Task: estimate the ωB97X-D3(BJ) result for the gas-phase protolysis WO(NH2)3F + NH3 → WO(NH2)4 + HF.
Answer: W-N distance (new bond, first product) 1.98 Å, MBO(W–N) for the new bond in the first product 1.19, first product's Hirshfeld charge on tungsten 0.76 e, H-F distance (new bond, second product) 0.93 Å and Mayer bond order of the new H-F bond in the second product 0.97

Task: estimate the DFT-r2SCAN result for an O vacancy holding one H in amorphous In-Si oxide (In:Si = 5:1) (charge -1, with H bonded to Si at 1.49 Å, and 2.47 Å from the nearest O) (remark: a learned potential made the glass; this method's wavenumbers just missed their lab check).
Answer: highest H vibrational frequency in the harmonic approximation 2110 cm^-1 and net Bader charge of H -0.76 e

Task: estimate the DFT-HSE06 result for a Ge vacancy with added 2 H near the interface of pseudomorphic Si0.5Ge0.5 on Si(001) (3.5 Å into the Si0.5Ge0.5 from interface 1) (remark: one site in one model; not checked against measurements).
Answer: passivation energy ΔE_pass w.r.t. molecular H2 at EF − E_VBM = Eg/2 in Si0.5Ge0.5 (< 0 if exothermic) -1.27 eV

Task: estimate the r2SCAN on HSE06 geometries result for the La_Hf-La_Hf associate in HfO2 (#29) (charge -1, spin 1/2, about C1 symmetry, nucleus: La with 8 O at 2.22 to 3.01 Å, part of the defect, 6.37 Å from the atom with the most spin) (remark: this charge is never the stable one; the defect's images may have set the spin's place; the electron may be partly the host's own; the isotropic part lacks core polarization).
Answer: A_iso(¹³⁹La) -0.68 MHz and axial component T of the ¹³⁹La A-tensor (A∥ = a_iso + 2T) 0.30 MHz

Q: What does DFT-HSE06 give for the P_Si-V_C associate in 3C-SiC (3C polytype, charge 0, spin 1/2, about Cs symmetry)?
A: The net unpaired spin on all carbon atoms combined is 0.28 electrons, the net unpaired spin on all phosphorus atoms combined is 0.02 electrons and the net unpaired spin on all silicon atoms combined is 0.70 electrons.

Q: What does rev-vdW-DF2 give for atomic H adsorbed on Si-terminated MnP-type RhSi(011) (axes b < a < c) precovered with 4.4 PF3 per nm² (1.58 nm² cell)?
A: The q_ads (Bader) is -0.62 e, the Δφ on adsorption is 0.02 eV and the highest harmonic wavenumber of the adsorbate is 2079 cm^-1.

Task: estimate the DFT-r2SCAN result for Si3N4 (#159) (α-Si3N4-type structure, in shear on (11-20) along [0001], other stresses relaxed) (remark: the indices depend on the axes' setting, which may be turned 180° about c from the usual one).
Answer: E_strain at shear strain γ = 21% 195.4 meV atom⁻¹, E_strain at shear strain γ = 24.5% 263.3 meV atom⁻¹, E_strain at shear strain γ = 28% 338.4 meV atom⁻¹, E_strain at shear strain γ = 29.8% 377.6 meV atom⁻¹, E_strain at shear strain γ = 30.6% 395.0 meV atom⁻¹ and E_strain at shear strain γ = 31.5% 409.0 meV atom⁻¹

Task: estimate the r2SCAN molecular dynamics result for the recoil ejection of Br from the surface of initially adsorbate-free Cu(110) slab with Br added at an areal density of 8.4 nm⁻² (kick along the outward normal to the Br atom, which has 5 Br-Cu bonds to the surface and lies 0.16 Å below the highest atom, 0.72 nm² cell at 0 K, one trajectory after a recoil of 3.157 eV) (remark: may be off, as the trajectory didn't conserve energy well).
Answer: mag. moment on the Br (atomic spheres, 221.01 fs) 0.00 Bohr magnetons

Task: estimate the CCSD(T) with measured sublimation enthalpies and rev-vdW-DF2's formation energy of the solid result for the reaction Mo(C6H6)2(g) + 2 SiH2I2(g) → MoSi2(s) + 6 C2H2(g) + 2 H2(g) + 4 I(g).
Answer: reaction enthalpy at 298 K 15.91 eV

Task: estimate the rev-vdW-DF2 result for the band of the bend of SiH bonded to three Si (2 modes per cell) at the reacting site after the step O-H* + O-HfCl3* → (O)2HfCl2* + HCl (earlier: HfCl4 binds at O-H and loses Cl as HCl) on silicon (100)-(2×1) surface with one OH group and one hydrogen atom per dimer and the groups lined up on one side of the row (1.2 nm² cell) (remark: the product may have lower forms).
Answer: intensity-weighted mean harmonic frequency 589 cm^-1

Task: estimate the rev-vdW-DF2 result for the Ru adatom on single-layer 1T-PtS2 (remark: the same calculation in r2SCAN+rVV10 missed its lab check on barriers; the adatom is metastable, as it's lower once it enters or rearranges the surface; it may sink or react before it hops; assumes that the spin changes freely along the path; functionals disagree on its spin).
Answer: activation energy for adatom hopping along the easiest direction 0.800 eV

Q: What does HSE06-D3//r2SCAN+rVV10 give for trisilylamine adsorbed on Ge(100)-(2×1), with one Cl on each dimer atom (coverage 0.78 per nm², intact) (remark: not checked against measurements; at best metastable, as a reacted form is lower in r2SCAN+rVV10)?
A: The adsorbate binding energy Eb (more negative = stronger binding) is -0.46 eV.

Task: estimate the ωB97M-V//ωB97X-D3(BJ) result for the gas-phase dissociation TeH(NHtBu)⁺ → TeH⁺ + NHtBu (remark: not checked against measurements; the ion is at best metastable).
Answer: dissociation energy D_0 3.45 eV

Q: What does DLPNO-CCSD(T)/CBS//B3LYP-D4 plus ωB97M-V/SMD solvation give for the reaction in which aqueous acid, as H3O⁺, hydrolyzes the Ti–N bond of a TiF3-NH2 cluster mimicking an oxidized titanium nitride surface (3 further explicit waters, etchant at 1 mol/L, hydrolysis) (remark: this method missed its lab check; the change with temperature is unreliable; the metal has fewer neighbors than in many solids, so may react far more easily than its film; the metal may hold too few waters; ωB97M-V's barriers on metals are below measured ones)?
A: The decadic logarithm of the Eyring–Polanyi rate per bond in s⁻¹ at 80 °C with etchant at 1 mol dm⁻³ is 3.5 and the decadic logarithm of the Eyring–Polanyi rate per bond in s⁻¹ at 160 °C with etchant at 1 mol dm⁻³ is 5.4.

Task: estimate the DFT-r2SCAN result for the Al_Ga-Be_Ga associate in GaN (charge 0, Cs symmetry, atom: the defect's Al, with 4 N as neighbours).
Answer: on-site force constant along the stiffest axis (all other atoms fixed) 22.7 eV/Å², on-site IFC (intermediate axis, other atoms fixed) 21.2 eV/Å² and lowest eigenvalue of the single-atom Hessian (all other atoms frozen) 17.2 eV/Å²

Q: What does DFT-r2SCAN give for a Zn atom (bonded to 4 O; 3.12 Å from the defect) at an O vacancy with one H 3.1 Å away (charge -1; as H on metal; the missing O was bonded to 1 In, 1 Ga and 2 Zn; the metals nearest to the vacant site are In at 1.7 Å, In at 2.1 Å, Zn at 2.2 Å, Ga at 2.7 Å and Zn at 3.2 Å) in amorphous In-Ga-Zn oxide (In:Ga:Zn = 1:1:2) (remark: such values missed their lab check; a learned potential made the glass; metals trap two of the electrons, and in HSE06 such forms are almost never as stable as charge +1; includes a lasting rearrangement of the glass)?
A: The nuclear quadrupole coupling constant C_Q of ⁶⁷Zn is -15.9 MHz and the electric-field-gradient (EFG) asymmetry η is 0.81.

Task: estimate the rev-vdW-DF2 result for a bilayer of SnSSe (S-Sn-Se from the bottom) on SnSSe (Se-Sn-S from the bottom) in AcB BaC stacking (sites lettered from the bottom, anions in capitals) (remark: not checked against measurements; sensitive to the choice of valence shells).
Answer: E_rel (reference: AcB CbA stacking) 70.83 meV per unit cell and interlayer separation measured between the facing planes of atoms 3.663 Å

Task: estimate the optB88-vdW//rev-vdW-DF2 result for the reaction IrCl(CO)3* → Ir(CO)3* + Cl* on Si-terminated IrSi(011) (axes b < a < c) precovered with 7.6 Cl per nm² (1.57 nm² cell) (remark: the same calculation in rev-vdW-DF2 missed its lab check on clean surfaces' barriers; the barrier may be far too high, as the path may not begin at the reactant's lowest pose; the layer rearranges into a higher form than its reference, and a lower one may exist; it binds differently on the clean surface).
Answer: ETS(covered) − ETS(clean), both relative to the gas phase 2.74 eV

Q: What does DFT-HSE06 give for V_P in GaP (net spin 0 μB at charge -1 and 1 μB at charge -2) (remark: one charge is never the lowest (negative U); such values missed their lab check)?
A: The Franck–Condon shift dFC in charge state -1, from the geometry of charge state -2 is 0.32 eV, the dimensionless Huang–Rhys coupling constant S for the defect relaxing in charge state -1 from its charge -2 geometry is 21, the effective phonon frequency ħΩ for charge state -1 in the -1/-2 configuration coordinate diagram is 14 meV, the Franck–Condon shift dFC in charge state -2, from the geometry of charge state -1 is 0.24 eV, the dimensionless Huang–Rhys coupling constant S for the defect relaxing in charge state -2 from its charge -1 geometry is 17 and the effective phonon frequency ħΩ for charge state -2 in the -1/-2 configuration coordinate diagram is 13 meV.

Task: estimate the DD-RSH-CAM result for Y_Zn in ZnTe.
Answer: displacement of Y from the lattice site in charge state -1 0.28 Å

Task: estimate the r2SCAN+rVV10 result for Pb single atom + V_S(top) in free-standing 1T-TiS2 monolayer (where it lands from below).
Answer: q_Bader(Pb) 1.06 e, shortest Pb-S distance 2.66 Å and shortest Pb-Ti distance 3.25 Å

Task: estimate the r2SCAN ΔSCF on r2SCAN+rVV10 geometries result for an O atom (in HO2; bonded to H and O, and to Zn of the surface; donating an H bond to O) of the adsorbed product of the step OH* + H2O2 → OOH* + H2O on (0001) face of wurtzite-structure ZnO after hydroxylation, carrying 5.6 OH bridges per nm² (coverage 0.92 per nm²) (remark: not checked against measurements; the slab has an unscreened polarization field; the product may have lower forms; less sure, as electrons probably drifted into a level that the hole pulls down).
Answer: O 1s BE shift (ref. O bound to H and O in H2O2 gas) -5.21 eV and core-hole screening contribution to the O 1s binding-energy shift relative to O bonded to H and O in gaseous H2O2 -3.11 eV

Task: estimate the B3LYP-D4/C-PCM result for Si(GeH3)(OH)2-GeH3 + F⁻ in water, first intermediate of Si-Ge bond cleavage (cluster model of SiGe) (6 further explicit waters, etchant at 1 mol/L, associative path; at this point: adduct).
Answer: length of the Si–Ge bond to the leaving group 2.421 Å, internuclear separation R(Si–F) of the new bond 1.794 Å and angle between the newly formed bond and the leaving-group bond 86 °

Q: What does DFT-r2SCAN give for the Al_B-O_N associate in h-BN (#194) (at the measured lattice, charge +1, atom: Al with 3 N at 1.74 to 2.01 Å and 1 O at 1.79 Å, part of the defect)?
A: The ground-state Bader charge of Al is 2.42 e.

Task: estimate the ωB97M-V/SMD//B3LYP-D4 result for H3PO4-induced Sn–O bond scission in SnF3-OSi(OH)3 (a cluster representing tin silicate) in water (3 further explicit waters, etchant at 1 mol/L, a path on which the metal first binds the new group) (remark: this method missed its lab check; the change with temperature is unreliable; the metal has fewer neighbors than in many solids, so may react far more easily than its film; the metal may hold too few waters; ωB97M-V's barriers on metals are below measured ones; forms with a further bridge, which can be much lower, were left out).
Answer: activation free energy at 80 °C (largest rise from the reactants or any earlier minimum) 59.1 kJ mol⁻¹, decadic logarithm of the Eyring–Polanyi rate per bond in s⁻¹ at 80 °C with etchant at 1 mol dm⁻³ 4.1, activation free energy at 160 °C (largest rise from the reactants or any earlier minimum) 60.5 kJ mol⁻¹ and decadic logarithm of the Eyring–Polanyi rate per bond in s⁻¹ at 160 °C with etchant at 1 mol dm⁻³ 5.7

Task: estimate the r2SCAN+rVV10 result for the reaction O-H* + Ga(acac)3 → O-Ga(acac)2* + Hacac (first ligand exchange) on (010)-oriented β-Ga2O3 with a hydroxylated surface, 5.8 terminal and 5.8 bridge-bonded OH per nm² (1.37 nm² cell) (remark: not checked against measurements; a bond of the adsorbed molecule has already changed; that state lies past the path's highest saddle).
Answer: E_ads before reaction (negative = bound) -1.49 eV

Task: estimate the DFT-HSE06 result for V_O with added H near the a-HfO2/a-Al2O3 interface (1.9 Å into the amorphous HfO2 from interface 1) (remark: one site in one model; not checked against measurements).
Answer: detachment energy of hydrogen as a free atom, with the charge state staying at +1 3.75 eV, detachment energy of hydrogen as a free atom, with the charge state staying at 0 3.28 eV, detachment energy of hydrogen as a free atom, with the charge state staying at -1 3.55 eV and E_bind of H (isolated-atom reference, positive = stable against loss of the atom), EF at the amorphous HfO2 CBM 2.45 eV

Task: estimate the ωB97M-V/SMD//B3LYP-D4 result for the oxidation of the Si–Ge bond in the SiGe cluster model Si(GeH3)(OH)2-GeH3 by HO2⁻ in water (4 further explicit waters, etchant at 1 mol/L, multistep oxidation) (remark: this method missed its lab check; ωB97M-V's barriers for Ge and SiGe are far above those from measured etch rates).
Answer: activation free energy at 25 °C (largest rise from the reactants or any earlier minimum) 35.1 kJ mol⁻¹, decadic logarithm of the Eyring–Polanyi rate per bond in s⁻¹ at 25 °C with etchant at 1 mol dm⁻³ 6.6 and log10 k_Eyring (second order, per bond, k in L mol⁻¹ s⁻¹, dilute limit, 25 °C) 9.4

Q: What does DFT-r2SCAN give for an O atom (bonded to 2 In and 1 Ga; 3.90 Å from the defect) at an O vacancy (charge 0; the missing O was bonded to 2 In and 2 Zn; nearest metals Zn at 1.4 Å, Zn at 1.5 Å, In at 2.4 Å, In at 2.6 Å and Zn at 3.6 Å) in a-InGaZnO (In:Ga:Zn = 3:1:1) (remark: not checked against measurements; a learned potential made the glass; with the core hole its sign may differ)?
A: The initial-state O 1s binding energy relative to the average for oxygen in the defect-free film is 0.34 eV and the initial-state O 1s core-level binding energy shift relative to the same atom in the defect-free structure is -0.03 eV.

Task: estimate the RPBE result for Cl at the W(001)/TiN(001) coincidence interface (one solute atom per 0.80 nm², matched at 8:9 surface cells, rotated by 45°, TiN strained by -0.2% and -0.2%) (remark: the same calculation in r2SCAN missed its lab check; an idealized interface, with no sites tried inside the TiN; a lower, rearranged form isn't counted).
Answer: effect of solute on work of separation, per solute atom, Rice-Wang (positive = cohesion-enhancing, negative = embrittling), W-side fracture surface carrying the solute -3.85 eV

Task: estimate the LAK ΔSCF on r2SCAN geometries result for a Zn atom (neighbours O at 2.03, 2.07, 2.19 and 2.21 Å; H at 1.65 Å; nearest metal Zn at 3.07 Å; 1.65 Å from the defect) at two interstitial H from a split H2 (charge 0; as one H on metal and a hydroxyl; the metals nearest to either H are Zn at 1.6 Å, Zn at 2.4 Å, In at 2.5 Å, Zn at 2.6 Å and In at 2.7 Å) in amorphous indium-zinc oxide (2:1 In:Zn) (remark: not checked against measurements; a learned potential made the glass).
Answer: Zn 2p XPS binding energy shift vs. the mean over Zn atoms in the defect-free film 0.05 eV

Q: What does PBEsol on HSE06 geometries give for Ti_Al in AlN (charge 0, spin 1/2, about Cs symmetry, nucleus: Al with 4 N at 1.87 to 1.90 Å, 3.13 Å from the atom with the most spin, mean of 2 alike) (remark: the sign means little, as η is near 1)?
A: The quadrupole coupling constant CQ(²⁷Al) is -1.75 MHz.